First-principles data

With r2SCAN ΔSCF on r2SCAN+rVV10 geometries, we obtain for a surface Ga atom (bonded to 3 As, and to N of the adsorbate; 0.4 Å below the adsorbate-free surface's top heavy atom) beside intact adsorbed NH3 on clean GaAs(110) (coverage 0.74 per nm²) (remark: its lab check passed, but had no case like this) a Ga 2p3/2 binding energy shift relative to the substrate peak of 0.08 eV, an initial-state contribution to the Ga 2p3/2 core-level shift relative to the substrate peak of -0.25 eV and a Ga 2p3/2 final-state shift vs. the substrate line of 0.33 eV.
With optB86b-vdW on r2SCAN geometries, we obtain for silver diffusion by exchange with a vacancy in RuTi (#221) (on Ti's site, paired with a vacancy of Ti) (remark: the same calculation in r2SCAN missed its lab check; may not be converged with the cell's size; an upper bound) a diffusion activation energy at constant vacancy concentration of 2.98 eV.
With HSE06 on r2SCAN geometries, we obtain for Al_Cd at the Cd core of the 30° Shockley partial dislocation in cadmium(II) telluride (CdTe) (#216) (Burgers vector 1/6⟨112⟩, line along ⟨110⟩, glide plane (111), core structure: glide set, unreconstructed, one defect per 18.5 Å of line) (remark: the same calculation in r2SCAN missed its lab check in Si; includes the potential of a charged line, which depends on the cell) an E$_{b}$ to the dislocation (E$_{b}$ > 0 attractive), E$_{F}$ − E$_{VBM}$ = 0.38 eV of -0.15 eV and an E$_{b}$ to the dislocation (E$_{b}$ > 0 attractive), E$_{F}$ − E$_{VBM}$ = 1.46 eV of 0.76 eV.
With DD-PBE0 on HSE06 geometries, we obtain for the nitrogen self-interstitial adjacent to a boron-for-aluminum substitution in aluminium nitride (AlN) (charge +2, spin 1/2, about Cs symmetry, nucleus: Al with 4 N at 1.85 to 2.09 Å, 2.98 Å from the atom with the most spin, mean of 2 alike) (remark: the isotropic part lacks core polarization) a ²⁷Al Fermi contact coupling A$_{iso}$ of 29.3 MHz and a ²⁷Al dipolar hyperfine coupling b (A$_{∥}$ = a$_{iso}$ + 2b) of 4.31 MHz.
Calculations on a wurtzite Al$_{0.67}$Sc$_{0.33}$N(0001) film sandwiched between two Pt(111) electrodes under short-circuit boundary conditions (8 cation planes thick, ordered alloy with zigzag chains of the rarer cation, fcc Pt strained to fit the film, abrupt single-domain model, with Sc in place of all the outermost cations at its top interface, polarized toward the top interface) with RPBE on r2SCAN+rVV10 geometries (remark: not checked against measurements) yield a through-thickness electric field in the film (positive along P, negative against it) of 5.8 MV/cm.
With HSE06 hybrid DFT, we obtain for an Al atom (bonded to 3 N at 1.89 to 1.95 Å; 1.8 Å from the defect's centre; 5.8 Å into the Al0.25Ga0.75N from the interface at the metal face (0001) of Al0.25Ga0.75N) at an N vacancy (charge 0; spin moment 1 μB; 5.8 Å into the Al0.25Ga0.75N from the interface at the N face (000-1) of Al0.25Ga0.75N) in a stack of Si$_{3}$N$_{4}$ on polar Al$_{0.25}$Ga$_{0.75}$N surfaces (remark: one small model of the interface) a q$_{IAO}$(Al) in the ground state of 0.83 e.
Calculations on a surface Hf atom (bonded to 6 O; 0.7 Å below the adsorbate-free surface's top heavy atom) beside intact adsorbed Mo(CO)6 on bare monoclinic HfO2(001) (coverage 0.95 per nm²) with HSE06 ΔSCF on r2SCAN+rVV10 geometries (remark: its lab check passed, but had no case like this; the surface is metastable, as it has a lower form; its calibration, in a metal, may not carry over; a bond of the surface opens; less sure for a transition metal in a compound) yield a Hf 4f7/2 binding energy (referenced to the vacuum level of the adsorbate-free surface, calibrated to one measured line) of 21.65 eV.
Calculations on an O atom (bonded to 1 Ga and 3 Zn; 2.55 Å from the defect) at an O vacancy with one H 2.1 Å away (charge -1; as H on metal; the missing O was bonded to 1 Ga and 3 Zn; the metals nearest to the vacant site are Ga at 1.5 Å, Zn at 1.7 Å, Zn at 1.8 Å, Zn at 2.0 Å and Zn at 3.3 Å) in non-crystalline In–Ga–Zn oxide with [In]:[Ga]:[Zn] = 1:1:2 with LAK on r2SCAN geometries (remark: such values missed their lab check; a learned potential made the glass; it may ionize in a larger cell; metals trap two of the electrons, and in HSE06 such forms are almost never as stable as charge +1) yield a ¹⁷O C_Q of -2.69 MHz.